Formula  Symmetry  System  Functional  Remark  Result
tetragonal ordered Ba₀.₈Sr₀.₂O  I4/m, #87  Li substitutional on Sr  DD-RSH-CAM  -  transition level above valence band (+1/-1) 1.59 eV; transition level below conduction band (+1/-1) 3.21 eV
orthorhombic Sr₃Sn₂O₇  Cmcm, #63  O-site vacancy, Wyckoff 4c, x = 0, y = 0.68, z = 0.25  DD-RSH-CAM  further charges may be stable; The perfect crystal gains by a distortion that a defect or a carrier set off in another calculation, so it is probably unstable at 0 K, and these numbers are for the undistorted form  transition level above valence band (+2/0) 3.99 eV; transition level below conduction band (+2/0) 1.59 eV
rhombohedral Bi₂ZnZrO₆  R3, #146  Bi antisite on the Zn site  HSE06  -  transition level above valence band (+1/-1) 3.18 eV; transition level below conduction band (+1/-1) 1.08 eV
zinc-blende indium monophosphide  F4̄3m, #216  complex of a P antisite on the In site and a Cd substitutional on In  HSE06  -  transition level above valence band (+1/0) 1.22 eV; transition level below conduction band (+1/0) 0.13 eV; transition level above valence band (0/-1) 1.31 eV; transition level below conduction band (0/-1) 0.05 eV
ZnAlON  Pmc21  Li on Zn's site  DD-RSH-CAM  further charges may be stable  transition level above valence band (0/-1) 1.81 eV; transition level below conduction band (0/-1) 2.65 eV
TaTe4I  P-1  interstitial H  r2SCAN+rVV10 with HSE06 band edges  further charges may be stable  transition level above valence band (+1/-1) 0.58 eV; transition level below conduction band (+1/-1) 0.09 eV
cubic BiIrS  P2₁3, #198  H interstitial defect  r2SCAN with HSE06 band edges  -  transition level above valence band (+1/0) 1.39 eV; transition level below conduction band (+1/0) 0.01 eV
rhombohedral ordered ZnSe₀.₈S₀.₂  R3m, #160  S-site vacancy  r2SCAN with HSE06 band edges  further charges may be stable  transition level above valence band (+2/0) 1.28 eV; transition level below conduction band (+2/0) 1.17 eV; transition level above valence band (0/-2) 2.28 eV; transition level below conduction band (0/-2) 0.17 eV
4H-SiC  P63mc  Ge on Si's site next to a vacancy of Si  r2SCAN  Ge_Si–v_Si(+1) can rearrange into a lower defect; Ge_Si–v_Si(0) can rearrange into a lower defect; Ge_Si–v_Si can rearrange into a lower defect; at or just beyond a band edge in HSE06  transition level above valence band (+1/0) -0.15 eV
beta-trisilicon tetranitride  P6₃/m, #176  complex of an O interstitial defect and a Si-site vacancy  HSE06  v_Si–O_i(+2) can rearrange into a lower defect; v_Si–O_i can rearrange into a lower defect  transition level above valence band (+3/+2) 0.18 eV; transition level below conduction band (+3/+2) 5.59 eV
α-aluminum(III) oxide  R3̄c, #167  complex of a H interstitial defect and a H interstitial defect  PBE0  -  transition level above valence band (+2/0) 4.50 eV; transition level above valence band (0/-2) 7.52 eV
wurtzite aluminium nitride  P6₃mc, #186  complex of a Zn substitutional on Al and a Ti substitutional on Al  PBE0  at or just beyond a band edge in HSE06  transition level above valence band (-1/-2) 6.03 eV; transition level below conduction band (-1/-2) 0.29 eV